DFT results

DFT-PBEsol predicts that ordered BaGa0.5Al3.5 (#115) has a lowest optical-branch frequency at the BZ center (negative for an imaginary mode) of 48.49 cm^-1, a phonon resistivity ρph perpendicular to c at T = 300 K of 19.96 uOhm cm, a c-axis electron-phonon resistivity at 300 K of 69.19 uOhm cm, a λ of 0.278 and an electron mean free path (EMFP) at 300 K of 11.08 nm.

DFT-PBEsol predicts that WPt3In2 (P4/mmm) (on the lattice of WNi3In2) (remark: without LO-TO splitting) has a highest Γ-point phonon frequency of 241 cm^-1.

DFT-HSE06 predicts that BeZn4Se2Te3 (#8) has a calculated smallest direct gap of 2.135 eV.

DFT-r2SCAN predicts that BaSrCdTeO6 (#8) has an electron effective mass of 0.35 m_0.

DFT-PBEsol gives Au2HgGeS2Te2 (#5) (remark: doubtful) an electron effective mass of 0.29 m_0.

PET-MAD-S 1.6+D3(BJ) (machine-learned potential) predicts that LaSc2F3At6 (Cm) has a V/N of 28.2 Å3/atom.

DFT-PBEsol gives Ag2Sc2S3Se (#5) ((001) biaxial strain, ε = +2%) a V/N of 24.1 Å3/atom.

DFT-HSE06 gives Sn2Ge2S3Se (#8) (biaxially strained by +2% in the (001) plane, cell otherwise fixed) a calculated smallest direct gap of 0.447 eV.

EAM (force field) predicts that PdNi2Al (#123) (uniaxial [001] strain of -1.5%) has a lowest optical-branch frequency at the BZ center (negative for an imaginary mode) of 122.0 cm^-1.

MACE-MPA-0 (machine-learned potential) gives BaBi2Al2O7 (R32) a lowest optical-branch frequency at the BZ center (negative for an imaginary mode) of -50.99 cm^-1.

DFT-r2SCAN gives MgPb4Se4S (#71) (remark: doubtful) an average electronic part of the relative permittivity of 13.35 and a directionally averaged long-wavelength refractive index of 3.654.

PET-OMAD-S (machine-learned potential) predicts that La2ZrScGe2 (#71) (at 2 GPa) has a lowest optical-branch frequency at the BZ center (negative for an imaginary mode) of 74.65 cm^-1.

AM05 gives RbYLuF7 (#38) (remark: doubtful) a harmonic mean of the directional hole effective masses of 6.003 m_0.

DFT-r2SCAN predicts that GaAl6Sb7 (I-4m2) has a lowest optical-branch frequency at the BZ center (negative for an imaginary mode) of 40.98 cm^-1, a κl,avg (300 K) of 39.10 W/m·K, a phonon thermal conductivity κph in the plane normal to c at 300 K of 44.72 W/m·K and a mean phonon thermal conductivity κph at 300 K, excluding phonon-isotope scattering of 40.21 W/m·K.

HSE03 gives Sr3ZnN (#221) a calculated band gap of 0.00 eV.

MS2 predicts that Cs2CdSnCl6 (#225) has a calculated smallest direct gap of 2.749 eV.